Calculated properties

Compound, Case, Method, Remark, Result
"Ge-doped AlSb (F-43m, 6.25% of Sb sites substituted, 1.1×10²¹ cm⁻³)", "regular array of uncharged dopant atoms, r2SCAN+rVV10-optimized cell of the undoped host, spin-orbit effects omitted", HSE06 on r2SCAN geometries, not checked against measurements, Fermi level below the valence band edge 0.273 eV; Fermi level below the conduction band edge 1.940 eV
α-cristobalite SiO2(101) at a surface fluorine coverage of 4.9 nm⁻², "C atom (bonded to 2 H, N and C; C-N 1.49 Å, C-C 1.52 Å) of intact adsorbed Hf(NEtMe)4, surface concentration Γ = 0.61 nm⁻²", r2SCAN ΔSCF on r2SCAN+rVV10 geometries, "its lab check passed, but had no case like this", "core-level C 1s binding energy (from the vacuum level of the adsorbate-free surface, calibrated to one measured line) 291.88 eV"
gaseous Sn(NEtMe), name: (ethylmethylamido)tin, G0W0@ωB97X-D3(BJ)//ωB97X-D3(BJ), not checked against measurements, "binding energy of occupied level 1 (counted from the highest, with levels of like energy grouped) 6.4 eV; binding energy of occupied level 2 (counted from the highest, with levels of like energy grouped) 8.5 eV; binding energy of occupied level 3 (counted from the highest, with levels of like energy grouped) 9.7 eV; binding energy of occupied level 4 (counted from the highest, with levels of like energy grouped) 10.1 eV; binding energy of occupied level 5 (counted from the highest, with levels of like energy grouped) 12.4 eV; binding energy of occupied level 6 (counted from the highest, with levels of like energy grouped) 13.0 eV"
Re on Ti's site in amorphous TiB2, mean over sites, PBEsol on r2SCAN geometries, not checked against measurements; a learned potential made the glass; some hops differ from the host atom's; sites were chosen for an easy hop of the host's atom, binding energy to a neighbouring Ti vacancy (positive if they attract) -0.01 eV; activation energy of the vacancy hop relative to Ti's own (barrier difference less binding) 0.62 eV